Simulation summary

Crystal, Case, Functional, Remark, Result
bare Cu(111) slab, "RuO4 adsorbed on a full inhibitor layer of pyridine (bound by pyridine → C5H4N* + ½ H2; 4.7 per nm²), supercell area 1.48 nm², p_gas = 10 Pa", transition-state theory on rev-vdW-DF2//r²SCAN+rVV10, "not checked against measurements; the inhibitors move aside, over an unknown barrier; with estimated vibrations", "log10 of the fractional coverage of physisorbed or chemisorbed intact molecules in equilibrium with the gas at 250 °C, not counting reactions 0.0"
reaction tmeda* → CH3N(CH3)CH2CHN(CH3)CH3* + H* on Al/Ni-terminated NiAl(110), tmeda: tetramethylethylenediamine, optB88-vdW//rev-vdW-DF2, not checked against measurements, ΔE of reaction with adsorbates at infinite separation 0.34 eV
acetic acid adsorbed on bare monoclinic ZrO2(-111), "coverage 0.75 per nm², reacted: split into C2H3O2 (on Zr) and H (on O), 1 O-H bond opened", r²SCAN+rVV10, other products may be lower, reactive adsorption energy from the gas (negative if exothermic) -2.80 eV
interstitial O in amorphous In-Ga-Zn oxide (In:Ga:Zn = 5:1:6), "at a site where it rests at charge 0 as a peroxide ion, with O bonded to Zn at 2.05 Å, Zn at 2.16 Å, In at 2.22 Å, and O bonded to Zn at 1.94 Å, Zn at 2.24 Å, In at 2.32 Å, Zn at 2.46 Å, Fermi level at the conduction band minimum, against ½O2", HSE06 (relaxed in HSE06), "a learned potential made the glass; not checked against measurements, and a related check on crystals missed; one site in one model", energy of formation for charge state 0 0.97 eV; energy of formation for charge state -1 0.74 eV; energy of formation for charge state -2 -0.48 eV
hydroxylated (-111)-oriented monoclinic HfO2 surface with 2.3 × 10¹⁴ terminal and 2.3 × 10¹⁴ bridging OH per cm², "loss peak (mostly the O-H stretch of hydrogen-bonded OH bonded to two Hf) in the infrared difference spectrum (after less before, reacting groups only, field normal to the surface, 20 cm-1 line width) of the step O-H* + SiMe3(NMe2) → O-SiMe3* + HNMe2, slab model with a cell area of 1.3 nm²", r²SCAN+rVV10, such values missed their lab check in r2SCAN+rVV10; the product may have lower forms, harm. freq. 3111 cm^-1
low-density non-crystalline InGaZnO4 (mass density 5.53 g/cm³), "O atom (neighbours Ga at 1.85 Å (which has 4 O), Ga at 1.90 Å (4 O), In at 2.16 Å (6 O)), undefected host, quenched structure no. 2", DFT-r2SCAN, not checked against measurements; a learned potential made the glass, initial-state O 1s core-level shift (CLS) from the mean O binding energy in the defect-free film 0.37 eV
amorphous In-Zn oxide (In:Zn = 1:1), "O atom (bonded to 2 In and 2 Zn at 2.01 to 2.19 Å), defect-free, quenched sample 3", LAK on r²SCAN geometries, such values missed their lab check; a learned potential made the glass, C_Q (e²qQ/h) of ¹⁷O -0.56 MHz
"5-atom Cu cluster on bare Si0.5Ge0.5(100), with buckled dimers (p(2×2))", before reaction with the surface, r²SCAN+rVV10, this method missed its lab check; an atom lies within the surface; rests on an intact structure that is metastable against reacting with the surface, energy of the heaped or upright form less the flat-lying form -0.08 eV
"amorphous mixed oxide of indium, gallium and zinc in the atomic proportions 2:2:1", "O atom (bonded to 1 In, 1 Ga and 2 Zn at 1.87 to 2.36 Å), undefected host, quenched structure no. 7", r²SCAN with semicore states, such values missed their lab check; a learned potential made the glass, C_Q (e²qQ/h) of ¹⁷O 2.09 MHz
gas-phase formation of W(SiH3)Cl4 and SiH3Cl from WCl5 and Si2H6 by silylation, -, ωB97M-V//ωB97X-D3(BJ), not checked against measurements; strong spin-orbit coupling is left out, "enthalpy of reaction at 298 K -27.1 kJ mol⁻¹; ΔG_rxn (100 °C, 1 bar) -33.0 kJ mol⁻¹; ΔG_rxn (200 °C, 1 bar) -34.3 kJ mol⁻¹; ΔG_rxn (300 °C, 1 bar) -35.4 kJ mol⁻¹; ΔG_rxn (400 °C, 1 bar) -36.5 kJ mol⁻¹"
reaction Ir(EtCp)(chd)(g) + 35/2 H2(g) → Ir(s) + 13 CH4(g), "chd: 1,3-cyclohexadiene", r²SCAN+rVV10//rev-vdW-DF2, "this method missed its lab check, putting depositions too far uphill", "reaction energy (electronic) -15.90 eV; Gibbs reaction energy at 200 °C, all gases at 1 bar each -11.10 eV; Gibbs reaction energy at 300 °C, all gases at 1 bar each -10.62 eV; Gibbs reaction energy at 400 °C, all gases at 1 bar each -10.09 eV"
In-doped wurtzite AlN with In on 16.7% of cation sites, "(0001) film with ε_xx = ε_yy = +3% in the film plane, one Al40In8N48 SQS supercell, all dipoles reversed together via the layered hexagonal structure", r²SCAN+rVV10, -, V_TS per cation 20.63 Å^3; c/a ratio at the transition state 1.366; calculated band gap E_g (at the transition state) 2.78 eV